compound & case & theory & remark & zinc-67 quadrupolar coupling C_Q [MHz] \\
\hline
a-InGaZnO$_4$ (low density, 5.24 g/cc) & Zn atom (bonded to 4 O at 1.93 to 2.04 Å), quenched sample no. 2, free of defects & LAK on r2SCAN geometries & such values missed their lab check; a learned potential made the glass & 17.2 \\